Calculated properties

Within mBEEF, a neutral Pt interstitial in Zr6PtGe2 [P31m] (27-atom cell) is found to have an electronic density of states near the Fermi level (within about 0.4 eV) of 0.844 states/eV per atom.
Within optB88-vdW, the (010) surface plane of Ag2TeS2Se [Cmc21, no. 36] (4.2 Å film) is found to have a CBM depth below vacuum of 4.00 eV.